Calculated properties

Q: What does r2SCAN on HSE06 geometries give for Mn on Ga's site next to Sc on Ga's site in wurtzite GaN (P63mc) (charge -1, spin 5/2, about Cs symmetry, nucleus: Ga with 4 N at 1.91 to 1.96 Å, 3.21 Å from the atom with the most spin, mean of 4 alike)?
A: The ⁶⁹Ga quadrupole coupling constant is -10.7 MHz and the spin density integrated over the atom's Voronoi cell is 0.010 electrons.